DFT results

## Y4Sc2C3 (space group #12)
r²SCAN results
mean distance from the Y site to its 3 nearest neighbours: 2.472 Å

## BaYBS4 (space group C2/m)
r²SCAN results
mean distance from the Y site to its 3 nearest neighbours: 2.768 Å